Calculated properties

crystal, system, method, remark, segregation-induced change in ideal GB tensile strength relative to the clean GB [%]
Au substituting for Cu at the Σ5 (310)[001] symmetric tilt grain boundary in fcc Cu, "one Au atom per 0.20 nm² of boundary, pulled along its normal at 0 K with the lateral lattice held, 40-site bicrystal 3.6 Å across at its narrowest with boundaries 12 Å apart", DFT (r2SCAN), not checked against measurements; too small to tell from the scatter between runs, -2.8